DFT results

| Formula | Space group | Method | Average DOS within approximately ±0.2 eV of the Fermi level [states/eV per atom] | ⟨vF⟩ [10⁵ m/s] |
|---|---|---|---|---|
| HfPdZn2 | P4/mmm | HISS | 0.499 | 6.038 |